First-principles data

With DFT (r2SCAN), we obtain for Zr solute at the (21-31) twin boundary in hexagonal close-packed Ru (one solute atom per 0.93 nm²) (remark: this method missed its lab check) an E_seg at the most favorable segregation site, relative to a substitutional site in bulk Ru (negative if bound) of -1.29 eV.
Calculations on Mg segregant at the Ti-terminated Ru(0001)/TiN(111) coincidence interface (substituting on the most compressed Ru site, one solute atom per 1.01 nm², matched at 16:13 surface cells, rotated by 13.9°, TiN strained by 0.3% and 0.3%) with DFT (r2SCAN) (remark: not checked against measurements; an idealized interface, with no sites tried inside the TiN) yield a segregation energy relative to a substitutional site in bulk Ru (negative = favorable segregation) of -0.23 eV.